First-principles data

## Ga4AsBi3 (R3m)
r2SCAN results
calculated E_gap: 0.00 eV

## PbSnTe2 (P2/m)
B1WC results
calculated E_gap: 0.54 eV

## C10H10O2S2 (C2/c)
LDA results
calculated E_gap: 3.60 eV

## ordered In0.5Ga0.5As (Cmmm)
HSE06 results
calculated E_gap: 0.00 eV
measured: In0.5Ga0.5As (alloy, F-43m): band gap = 0.72 eV (polycrystal, 300 K, direct, n = 5e16 to 2.5e18 cm-3, photoconductivity)

## WRu6Ti5 (Cmmm)
LDA results
calculated E_gap: 0.00 eV

## CoNiGe2 (P21/m)
HSE06 results
calculated E_gap: 0.00 eV

## FeSi2 (I4/mmm)
HISS results
calculated E_gap: 0.00 eV
measured: FeSi2 (orthorhombic β, Cmce): band gap = 0.85 eV (298 K, direct)

## LaFeO3 (R-3c), spins parallel
WC results
calculated E_gap: 0.00 eV

## CF4 (Fdd2)
r2SCAN+D3(BJ) results
calculated E_gap: 10.30 eV

## CoPd4Ni2Ag (P4mm)
PBEsol+DMFT results
calculated E_gap: 0.00 eV

## Pb5SnS3Te3 (P3m1), +1.2% [0001] uniaxial strain
HSE06 results
calculated E_gap: 0.66 eV

## HfNbN (P4/nmm)
HSE06 results
calculated E_gap: 0.00 eV

## Co4PtNi (P-6m2)
HSE06 results
calculated E_gap: 0.00 eV

## Pt2SnGeSe2 (P21), under biaxial strain of -1.5% in the (001) plane
HSE06 results
calculated E_gap: 0.74 eV

## In2NBi (P3m1)
HSE06 results
calculated E_gap: 0.00 eV

## Cs2AuAs (Cmcm)
DD-r2SCANH results
calculated E_gap: 1.73 eV

## Ti4C2AsSe (P-6m2)
HSE06 results
calculated E_gap: 0.00 eV

## C12H4I4Se2S4 (P-1)
r2SCAN+D3(BJ) results
calculated E_gap: 0.00 eV

## VSn2S2Te2Se2 (C2/m)
LDA results
calculated E_gap: 0.00 eV

## Li2GaMnSe4 (P2/m), collinear AFM, moments changing sign from one (100) plane to the next
r2SCAN results
calculated E_gap: 0.00 eV

## MgHg2ZnS4 (R3m)
WC results
calculated E_gap: 0.72 eV

## tetragonal ZrO2, +0.75% shear, axes [100] and [001]
DSH results
calculated E_gap: 6.57 eV
measured: unstrained ZrO2 (tetragonal, P42/nmc): band gap = 5.8 eV

## Ag3GeS4 (Pmn21)
r2SCAN-L results
calculated E_gap: 0.00 eV

## Ga4TiO8 (C2/m)
GLLB-SC results
calculated E_gap: 4.76 eV

## YCuSe2 (C2/m)
HSE12s results
calculated E_gap: 2.23 eV

## Pb7SSe5Te (R3m), +1.5% uniaxial strain along [0001]
HSE06 results
calculated E_gap: 0.74 eV

## Ca3SnF2 (Cmcm), at 1.5 GPa
PBEsol results
calculated E_gap: 1.04 eV

## TiNbV2N4 (P4/mmm), under biaxial strain of -1% in the (110) plane
PBEsol+DMFT results
calculated E_gap: 0.00 eV

## Fe3Sn2 (R-3m), at 1.5 GPa
PBEsol+DMFT results
calculated E_gap: 0.00 eV

## 4H-ZnS, (11-20)-plane biaxial strain: +1%, cell clamped out of plane
HSE06 results
calculated E_gap: 3.24 eV
measured: unstrained ZnS (4H, P63mc): band gap = 3.85 eV

## MoRh3Al2 (P4/mmm), +1.5% uniaxial deformation along [001], cell otherwise fixed
r2SCAN-L results
calculated E_gap: 0.00 eV

## Sr6AsP2At3 (C2/m), -2% [100] uniaxial strain
r2SCAN results
calculated E_gap: 1.85 eV